Calculated properties

| Crystal | Symmetry | Theory | Remark | ΔE<sub>mix</sub> vs. Cmmm Zr<sub>3</sub>Ir<sub>2</sub>Cu and Cmmm Hf<sub>3</sub>Ir<sub>2</sub>Cu [meV atom⁻¹] |
|---|---|---|---|---|
| Hf<sub>3</sub>Zr<sub>3</sub>Ir<sub>4</sub>Cu<sub>2</sub> | C2/m, no. 12 | DFT-r2SCAN | doubtful: the cell and its end members may not have kept one structure | 3.616 |